Computed values

Calculations on the binding of SO<sub>4</sub>²⁻ to [Ni(H<sub>2</sub>O)<sub>6</sub>]²⁺ yielding [Ni(SO<sub>4</sub>)(H<sub>2</sub>O)<sub>5</sub>] + H<sub>2</sub>O in aqueous solution (ligand, in any protonation state: sulfate) with ωB97M-V/C-PCM//B3LYP-D4 with no outer waters (remark: the same calculation in ωB97M-V/SMD missed its lab check) yield a log10 of the complex formation constant at 25 °C of 17.3.
Calculations on the etch step (*N)2SiF2 + HF(g) + H2O(g) → (*N)SiF3 + *NH + H2O(g) (HF breaking the Si-N back bond, with H2O as the proton's relay; once the site has reacted with 1 HF) on a-Si<sub>3</sub>N<sub>4</sub> with coverages of 4.3 nm⁻² for F and 4.3 nm⁻² for NH (reacting Si: initial d(Si-F) = 1.58, 1.58 Å, d(Si-N) = 1.72, 1.74 Å, 1.72 Å bond broken, 1.16 nm² supercell) with r2SCAN+rVV10 (remark: one patch of a glass that a learned potential made; one site of one small amorphous model; the saddle covers only part of the step; the surface is metastable, as it has a lower form) yield a change in outward dipole moment per cell from the initial surface to the transition state of 0.21 e Å, a transition-state Hirshfeld charge of the reacting nitrogen atom of -0.31 e, a transition-state Hirshfeld charge of the reacting silicon atom of 0.53 e, a transition-state Hirshfeld charge of the reacting fluorine atom of -0.18 e and a transition-state Hirshfeld charge of the reacting oxygen atom of -0.16 e.
Calculations on BiReO<sub>4</sub> (Cmcm) (after r2SCAN structural relaxation, unit cell with a < c < b) with HSE06 yield a product of bulk resistivity and electron mean free path for current along a, with constant mean free path of 13.7 ×10⁻¹⁶ Ω m², a (ρ₀λ)_b, constant mean free path of 1010 ×10⁻¹⁶ Ω m², a ρ₀λ product along c (constant mean free path approximation) of 19.1 ×10⁻¹⁶ Ω m² and a resistivity times electron mean free path (same λ for all states, from the directional mean of the conductivity) of 23.7 ×10⁻¹⁶ Ω m².
With LAK with a full core hole on r2SCAN geometries, we obtain for an O atom (of a hydroxyl; neighbours Zn at 2.05 Å (which has 5 O), In at 2.21 Å (5 O), In at 2.37 Å (6 O); H at 0.981 Å; 0.98 Å from the defect) at interstitial H (charge +1; as a hydroxyl; nearest metals In at 2.6 Å, In at 2.6 Å, Zn at 2.8 Å, In at 2.8 Å and Zn at 3.0 Å) in amorphous InGaZnO<sub>4</sub> with a low mass density of 4.75 g cm⁻³ (1 eV line broadening, absolute energy scale set by the measured peak of ZnO) (remark: such values missed their lab check; a learned potential made the glass) an oxygen K-edge photoabsorption onset (defined by σ reaching 0.25 Mb) of 533.23 eV, an O K-edge XAS centroid (528–548 eV) of 539.17 eV, an O K-edge XANES peak energy (peak 1 of 2) of 536.3 eV and an E<sub>peak</sub> (O K-edge XAS, 2nd of 2 peaks) of 546.2 eV.